At the rev-vdW-DF2//r2SCAN+rVV10 level, the reaction Si2H6(g) → SiH3* + SiH3* (dissociative adsorption) at two top atoms that face each other across a trough (bare Si and bare Si) on otherwise H-passivated Si(110) surface (1.25 nm² surface cell) (remark: r2SCAN+rVV10 missed its lab check on barriers; a barrierless path may exist) shows an activation barrier relative to the adsorbed state of 0.34 eV, an ETS relative to separated reactants of 0.05 eV, an activation energy of the reverse reaction of 2.42 eV and an Ea,overall (largest energy increase from any state to a later one) of 0.34 eV.

According to r2SCAN ΔSCF on r2SCAN+rVV10 geometries, an N atom (in C4H13N2Si; bonded to 2 C and Si; one of 2 alike) of the adsorbed product of the step O-H* + SiH(NMe2)3 → O-SiH(NMe2)2* + HNMe2 on hydroxylated w-ZnO(0001) with a bridging OH coverage of 5.6 nm⁻² (areal coverage of 0.92 per square nanometer) (remark: not checked against measurements; the slab has an unscreened polarization field; the product may have lower forms) has a ΔEB(N 1s) relative to gas-phase 3DMAS (N bound to 2 C and Si) of -1.46 eV, an initial-state contribution to the N 1s core-level shift relative to N bonded to 2 C and Si in gas-phase SiH(NMe2)3 of -0.41 eV and a ΔEFS, final-state part of the N 1s CLS referenced to N bound to 2 C and Si in gaseous HSi(NMe2)3 of -1.05 eV.